Computed values

Calculations on an Al atom occupying a C lattice site in 3C-carborundum in #216 (+3 charge state with 2 unpaired electrons, Al displaced to an interstitial-like position next to a vacancy) with DFT (r2SCAN) yield an Al off-centering distance d_off of 1.45 Å.

Calculations on Al on In's site in ZnInGaO4 in R3m (ordered model, neutral) with DFT (r2SCAN) yield an Al off-centering distance d_off of 0.01 Å.

With DFT (r2SCAN), we obtain for Al on B's site in zinc-blende BP in F-43m (neutral) an Al off-centering distance d_off of 0.00 Å.

Calculations on an Al atom occupying a B lattice site in cubic boron monoarsenide (neutral charge state) with DFT (r2SCAN) yield an Al off-centering distance d_off of 0.00 Å.

Calculations on an Al atom occupying a Ga lattice site in corundum-type gallium sesquioxide (neutral charge state) with DFT (r2SCAN) yield an Al off-centering distance d_off of 0.06 Å.